With DFT-LDA, we obtain for a (010) film of TiSi (about 9 Å thick, with Al for the outermost Si) a theoretical band gap E_g of 0.00 eV.

With rVV10, we obtain for a nanosheet of ThTe3 (thorium tritelluride) [P2_1/m, #11] (1-layer) an ionization potential of 5.65 eV.

Calculations on Bi2O2Te (bismuth oxytelluride) [I4/mmm, #139] with DFT (PBEsol) yield a near-Fermi-level density of states (DOS, window half-width ≈ 0.4 eV) of 0.057 states/eV per atom.

With SevenNet-l3i5 (machine-learned potential), we obtain for a nanosheet of Bi3SbTe6 an E_f of -0.21 eV/atom.